* α-cristobalite SiO2(101) with 4.9 single silanols per nm², band of the Si-O stretch of OH bonded to Hf and Si (one mode per cell) at the reacting site after the step O-Hf(OMe)3* + H2S → O-Hf(OMe)2(SH)* + MeOH (earlier: Hf(OMe)4 monomer binds at O-H and loses OMe as MeOH), 1.6 nm² cell: rev-vdW-DF2 (remark: not checked against measurements; the product may have lower forms; less sure, as it couples to atoms that were held) infrared intensity per cell for polarization perpendicular to the surface 30 km/mol
* aminated m-HfO2(001) (μ-NH2: 3.8 per nm², μ-OH: 3.8 per nm²), recoil ejection of H from the surface, outward normal impulse on the hydrogen atom, bound to 1 surface oxygen atom and recessed 1.39 Å from the highest atom, 1.06 nm² simulation cell at 0 K: r2SCAN (remark: not checked against measurements) vertical dissociation energy for removing a neutral hydrogen atom at fixed geometry 5.23 eV